Computed values

crystal, symmetry, method, Drude plasma frequency [eV], rms Fermi velocity ⟨v_F²⟩^(1/2) [×10⁵ m/s], interconnect figure of merit ρλ [×10⁻¹⁶ Ω m²], lowest plasma frequency ωp [eV], maximum Drude plasma frequency [eV], resistivity–mean free path product along the best axis [×10⁻¹⁶ Ω m²]
Ba2Pd4ZnIn3, "P-4m2, #115", r2SCAN, 4.33, 5.78, 16.2, 3.31, 4.76, 13.3
La3Rh2Zn, "P4/mmm, #123", r2SCAN, 3.50, 4.39, 19.1, 2.65, 3.85, 15.9
Rh3CuB2, "Ibam, #72", r2SCAN, 4.49, 4.58, 11.8, 4.01, 4.80, 10.8
Ta2WRh, P4/mmm, r2SCAN, 5.13, 4.95, 9.81, 4.97, 5.45, 8.81